P diffusion along the Σ3(112)[1-10] symmetric tilt GB in bcc Mo by r2SCAN (remark: this method missed its lab check) → energy difference between substitutional P and the most stable state of P there 0.00 eV, relative energy of the substitutional P–vacancy pair on Mo sites, referenced to the most stable P state there 2.33 eV, relative energy of the P interstitial or interstitialcy, referenced to the most stable P state there 1.91 eV
zincblende AsGa, W interstitial, charge +3, spin 3/2, about Td symmetry, nucleus: W with 4 Ga at 2.69 to 2.70 Å and 6 As at 2.80 to 2.81 Å, part of the defect and with the most spin by DD-PBE0 on HSE06 geometries → Voronoi atomic spin population ρ 1.933 electrons
wurtzite AlN, complex of a Mg substitutional on Al and a vacant N site, charge -1, spin 1/2, about Cs symmetry, nucleus: Mg with 3 N at 2.03 to 2.07 Å, part of the defect, 3.0 Å from the atom with the most spin by HSE06 (remark: the isotropic part lacks core polarization) → ²⁵Mg principal hyperfine coupling constant of smallest magnitude -0.99 MHz, intermediate-magnitude principal value of the ²⁵Mg hyperfine tensor 1.16 MHz, principal value of A(²⁵Mg) with the greatest magnitude 1.39 MHz
amorphous indium-zinc oxide (1:5 In:Zn), O atom (bonded to 4 Zn at 1.95 to 2.05 Å), pristine, quenched model 4 by LAK on r2SCAN geometries (remark: such values missed their lab check; a learned potential made the glass) → C_Q(¹⁷O) 3.08 MHz
amorphous gallium-zinc oxide (1:1 Ga:Zn), O atom (bonded to 4 Zn; 2.82 Å from the defect) at an O vacancy holding one H (charge -1; as H on metal; the missing O was bonded to 2 Ga and 2 Zn; nearest metals Ga at 1.7 Å, Zn at 2.1 Å, Ga at 2.3 Å, Zn at 2.4 Å and Zn at 2.8 Å) by r2SCAN (remark: such values missed their lab check; a learned potential made the glass; it may ionize in a larger cell; metals trap two of the electrons) → C_Q(¹⁷O) -0.84 MHz, EFG tensor asymmetry 0.31
bixbyite O3Y2, complex of a Hf substitutional on Y and a Si substitutional on Y, charge 0, C1 symmetry, local vibrational mode: the 2nd highest of 3, mainly a stretch of O-Si by r2SCAN → fractional contribution to the mode's kinetic energy from the larger contributor of 2 oxygen atoms 1.70 Å from the defect's silicon 0.55, proportion of the vibrational mode's kinetic energy localised on the silicon of the defect 0.35, proportion of the vibrational mode's kinetic energy carried by an O neighbour 1.70 Å away from the Si of the defect (lesser share of 2 such neighbours) 0.03, angle between ⟨100⟩ and the displacement of the defect Si atom 26 °
interface model of orthorhombic Hf0.5Zr0.5O2(100) on a-SiO2, Si atom (bonded to 4 O at 1.57 to 1.68 Å; 2.8 Å from the defect's centre; 1.0 Å into the amorphous SiO2 from the interface) at an O vacancy with added F (charge +1; 0.4 Å into the orthorhombic Hf0.5Zr0.5O2 from the interface) in a stack by HSE06 ΔSCF (remark: atoms' shifts narrowly missed their lab check; one small model of the interface; the alloy is an ordered stand-in; the frozen core made Si's shifts 12% too large in test molecules) → Si 2p binding energy shift with respect to the same atom without the defect 0.55 eV
GaInO4Zn, recoiling O atom, Ga/Zn-ordered layered cell with b shortest and c longest, coordinated by 2 Ga and 2 Zn, 182-atom cell at 0 K, launched roughly opposite one of its bonds (≈3° off), 62° off the closest bond direction, 102° to c, missing the O atom 4.2 Å downrange by 1.0 Å, one MD trajectory at 15.7 eV recoil energy by r2SCAN (remark: not checked against measurements; may be off, as a trajectory didn't conserve energy well; may depend on the k-points and the cell's size) → trajectory maximum of E_pot − E_pot(perfect crystal) 11.64 eV
amorphous indium-gallium oxide (1:5 In:Ga), O atom (neighbours Ga at 1.87 Å (which has 4 O), Ga at 1.90 Å (5 O), Ga at 2.15 Å (3 O); 3.08 Å from the defect) at an O vacancy holding one H (charge -1; as H on metal; the missing O was bonded to 3 Ga; nearest metals Ga at 1.8 Å, Ga at 1.8 Å, Ga at 2.0 Å, Ga at 3.3 Å and Ga at 3.6 Å) by r2SCAN (remark: such values missed their lab check; a learned potential made the glass; metals trap two of the electrons, and in HSE06 such forms are almost never as stable as charge +1) → C_Q(¹⁷O) 6.19 MHz, EFG tensor asymmetry 0.17
AlIr [Pm-3m], free-standing 0.43 nm thick (111) film, 5 atomic planes, both outermost planes Al, [1-21] transport at 300 K by RPBE on rescaled r2SCAN geometries (remark: not checked against measurements) → width-normalized ballistic conductance 3.39 G₀/nm, ballistic conductance per unit area 0.601 ×10¹⁵ S/m², ballistic G/A as a fraction of the bulk value 1.84, fraction of bulk conductivity at the same constant scattering time 0.930
gas-phase protolysis MoH2(EtCp)2 + HCl → MoH(EtCp)2Cl + H2 by ωB97M-V//ωB97X-D3(BJ) (remark: this method missed its lab check on transition metals' reaction enthalpies) → reaction enthalpy ΔHr (298 K) -53.8 kJ/mol, Gibbs free energy of reaction at 100 °C and 1 bar -42.7 kJ/mol, Gibbs free energy of reaction at 200 °C and 1 bar -39.9 kJ/mol, Gibbs free energy of reaction at 300 °C and 1 bar -37.2 kJ/mol, Gibbs free energy of reaction at 400 °C and 1 bar -34.7 kJ/mol
the reactant complex of the gas-phase silylation Ni(dmap)2 + SiH2Cl2 → Ni(SiHCl2)(dmap) + Hdmap, singlet; Hdmap: 1-dimethylamino-2-propanol, dmap: 1-dimethylamino-2-propoxide by PW6B95-D3(BJ)//ωB97X-D3(BJ) (remark: not checked against measurements; spin-contaminated) → relative enthalpy at 298 K (vs. separated reactants) -48.0 kJ/mol